Calculated properties

| Crystal | Symmetry | Method | R(450 nm) [%] | R(550 nm) [%] | R(633 nm) [%] | R(650 nm) [%] |
|---|---|---|---|---|---|---|
| Ru2MoNb5 | I4/mmm | r2SCAN | 61 | 68 | 68 | 68 |